(100) CsAlCl4 surface [Pnma, orthorhombic], 17.5 Å thick film | PBEsol+D3 | electron affinity 1.80 eV
(001) orthorhombic YNiO3 perovskite surface, 7.7 Å thick film | PBEsol | electron affinity 5.41 eV
(100) AgAlS2 surface [Pna21, orthorhombic], 9.9 Å thick film | optB88-vdW | electron affinity 4.18 eV
(100) ZnTiO3 surface [P-1, triclinic], 9.9 Å thick film | optB86b-vdW | electron affinity 3.40 eV